Simulation summary

- rhombohedral BiFeO3, point defect P_Fe, 1 of 6 replaced: HISS calculated HOMO-LUMO energy gap ΔE_HL 3.262 eV, M_tot per cell 3 μB, max. atomic spin moment m_s 4.144 μB
- tetragonal TiV2N (P4/nmm, tetragonal), neutral vanadium-on-titanium antisite, 32-atom supercell, referenced to the pure elements: vdW-DF-cx (remark: doubtful: it includes the strain energy of another functional's geometry) formation energy 1.21 eV
- orthorhombic LuScInF7 (Immm, orthorhombic): B3LYP median optical excitation energy 10.68 eV
- Hf2Au3 (I4/mmm), (110) surface, 7.3 Å film: HSE06 (remark: doubtful: it includes the strain energy of another functional's geometry) γ_surf 1.45 J/m^2
- tetragonal Ti4CrN4 (I4/m, tetragonal): r2SCAN a 6.592 Å, cell parameter along the c axis 4.239 Å, theoretical density 5.400 g/cc, average nearest-neighbour interatomic distance 2.016 Å, average distance d_avg from Ti to the 5 nearest atoms 2.088 Å
- ZrNbAlC (P-3m1), (10-10) surface, 8.3 Å film: HSE06 (remark: doubtful: it includes the strain energy of another functional's geometry) γ_surf 2.62 J/m^2
- A15 Nb3Al, point defect Re_Nb, 1 of 24 replaced: r²SCAN+rVV10 substitutional energy -0.32 eV
- hexagonal PdNiGe (P-62m, hexagonal), (10-10) face, 21.5 Å thin film: HSE12s work function Φ 4.63 eV
- Na2Li2V4Se5S3 (Cm): r2SCAN m_h* (harmonic average over directions) 1.189 m_e, ΔH_mix relative to NaLiV2S4 (P-3m1) and NaLiV2Se4 (P-3m1) 12.69 meV/atom
- trigonal PbPoMnO6 (P312, trigonal), neutral point defect V_O, 27-atom supercell, referenced to the pure elements: HSE06 (remark: doubtful: it includes the strain energy of another functional's geometry) formation energy 1.58 eV
- monoclinic Ag2CdSiS3Se (Cm, monoclinic): MACE-MPA-0+D3(BJ) (machine-learned potential) (remark: without LO-TO splitting) top zone-centre optical mode 484 1/cm
- rhombohedral Al4NP3 (R3m, rhombohedral), point defect Sb_P (site 3 of 3), 1 of 12 replaced: PBEsol substitutional energy 2.02 eV
- rhombohedral La2Se3 (R-3c, rhombohedral), (0001) face, 9.8 Å thin film: MS0 ionization potential (IP) 7.02 eV
- Ir2AuZn3 (C2/m), In substituting for Zn (8-fold site), 1 in 12: r2SCAN DOS within ~0.4 eV of E_F 0.217 states/eV per atom
- rhombohedral BaCu2In (R-3m, rhombohedral), (11-20) face, 4.5 Å thin film: rev-vdW-DF2 work function Φ 3.25 eV
- tetragonal PdCuZnAl (P4mm, tetragonal), neutral point defect V_Cu, 32-atom supercell, referenced to the pure elements: PET-OMAD-S (machine-learned potential) formation energy 0.56 eV